With harmonic transition-state theory on optB88-vdW//rev-vdW-DF2, we obtain for the reaction SiFI3* → SiFI2* + I* on Si-terminated Mo5Si3(110) (remark: the same calculation in rev-vdW-DF2 missed its lab check on barriers) a lg(k_fwd/s⁻¹) at 200 °C of 10.9, a lg(k_fwd/s⁻¹) at 300 °C of 11.2, a lg(k_fwd/s⁻¹) at 400 °C of 11.4, a base-10 logarithm of the per-site reverse rate constant in s⁻¹ at 300 °C and unit coverages of -6.1 and a log10 of the reactive sticking coefficient at 300 °C of 0.0.